[PW91] L10 MnGa (P4/mmm), (110) surface, 7.5 Å film: mean density of states in a window of roughly ±0.2 eV centred on EF = 0.648 states/eV per atom, electron spin polarization in an energy window around EF = 13.13 %, highest spin magnetic moment among all atomic sites = 2.675 μ_B